With RPBE + harmonic transition-state theory on rescaled rev-vdW-DF2 geometries and vibrations, we obtain for inward diffusion of H at the Rh(110) surface (1.6 H atoms/nm², from its most stable site up to 2.15 Å deep to that 2.15 to 4.3 Å deep, no tunneling) a base-10 logarithm of the rate constant in s⁻¹ at 200 °C of 8.0, a base-10 logarithm of the rate constant in s⁻¹ at 300 °C of 8.9 and a base-10 logarithm of the rate constant in s⁻¹ at 400 °C of 9.5.
Calculations on out-diffusion of hydrogen at the (111) face of copper (2.0 hydrogen atoms nm⁻², deeper (2.15–4.3 Å) to shallow (≤ 2.15 Å) subsurface site, each the most stable in its range, no quantum tunneling) with r²SCAN+rVV10 + harmonic transition-state theory on rescaled rev-vdW-DF2 geometries and vibrations yield a base-10 logarithm of the rate constant in s⁻¹ at 200 °C of 8.2, a base-10 logarithm of the rate constant in s⁻¹ at 300 °C of 9.1 and a base-10 logarithm of the rate constant in s⁻¹ at 400 °C of 9.6.
Calculations on migration of the B atom deeper into C54-type TiSi2 at its Si-terminated (111) surface (axes a < b < c, 1.5 B atoms/nm², from its most stable site on the surface to that up to 2.15 Å deep) with RPBE + harmonic transition-state theory on rescaled rev-vdW-DF2 geometries and vibrations (remark: not checked against measurements; the clean surface is partly reconstructed) yield a base-10 logarithm of the rate constant in s⁻¹ at 200 °C of 3.5, a base-10 logarithm of the rate constant in s⁻¹ at 300 °C of 5.1 and a base-10 logarithm of the rate constant in s⁻¹ at 400 °C of 6.3.
With transition-state theory on r²SCAN+rVV10, we obtain for the reaction Si-C + HF → Si-F + H-C of one molecule with one Si-C bond in a-SiCN:H with 39 at.% H (modeled as Si36N22C28H54) (attack at Si bearing 1 H, 1 N and 2 C, on one 1.89 Å bond picked for its low-lying product, the leaving C linked to 1 H and 3 Si at 90°, 110° and 146° to the bond) (remark: not checked against measurements; the glass is a bond-switching model; may be several orders of magnitude too high; no tunnelling or back reaction) a base-10 logarithm of the unimolecular rate constant in s⁻¹ for reaction of the pre-reactive complex at 25 °C of -3.6 and a log₁₀ k_eff (effective rate per bond in s⁻¹, equilibrium with 1 bar gas, 25 °C) of -4.2.